Calculated properties

Task: estimate the MACE-MPA-0 (machine-learned potential) result for rhombohedral Ba$_2$Mn$_2$O$_8$Sr in #166 ((0001)-plane biaxial strain: +1.5%, cell clamped out of plane).
Answer: elastic strain energy 3.350 meV per atom and half-trace of the in-plane stress tensor (compression negative) 2.241 GPa

Task: estimate the PET-OMat-S (machine-learned potential) result for MoPt4 in I4/m (-0.5% biaxial strain in the (001) plane).
Answer: elastic strain energy 0.704 meV per atom and half-trace of the in-plane stress tensor (compression negative) -1.501 GPa